We ran SevenNet-l3i5 (machine-learned potential) on NbZn2Si (space group P4/mmm) (remark: doubtful: it relaxed to a cell whose proportions differ from the given one's by over 8%) and found that its atomic volume is 15.2 A^3/atom.
When ZnCuPt2 (space group I4/mmm) is calculated with PET-OMAD-S (machine-learned potential), the atomic volume is 13.6 A^3/atom.
When Pt5Se6Te4 (space group P3m1) (P = 1.5 GPa) is calculated with HSE06+D3(BJ), the atomic volume is 20.2 A^3/atom.
We ran GGA-PBEsol on SnRaLi2Se4 (space group I-42m) and found that its atomic volume is 27.3 A^3/atom.